Simulation summary

r²SCAN+SOC predicts that Ti2Mo5 in I4/mmm has a theoretical band gap of 0.00 eV.
HSEsol predicts that CuCoSnSe₄ in Imma, orthorhombic (+1% (001) biaxial strain) has a theoretical band gap of 0.73 eV.
r²SCAN+D4 gives CsRb₃P₂Br₁₀ in Pmm2, orthorhombic a theoretical band gap of 2.53 eV.
TASK predicts that PbO₂ (lead(IV) oxide) in Pnma, orthorhombic (-0.75% (010) biaxial strain) (remark: doubtful: so small a gap may close between the k-points) has a theoretical band gap of 0.08 eV. Experimentally, unstrained PbO2 (β, P42/mnm) has an optical gap of 1.7 eV.
B3PW91 predicts that RhBiSe in P2₁3, cubic (under an applied pressure of 1.5 GPa) has a theoretical band gap of 1.38 eV.
evGW0@PBEsol predicts that CuAlTe₂ (copper aluminum telluride) in Pmn2₁, orthorhombic has a theoretical band gap of 0.72 eV. In experiments on CuAlTe2 (I-42d), the band gap is 2.06 eV (approximate).
WC predicts that In₂TiF₆ in P3̄m1, trigonal (+0.8% uniaxial deformation along [11̄00]) has a theoretical band gap of 2.55 eV.
DFT-PBEsol predicts that Rh₄PtNi in Pm, monoclinic has a theoretical band gap of 0.00 eV.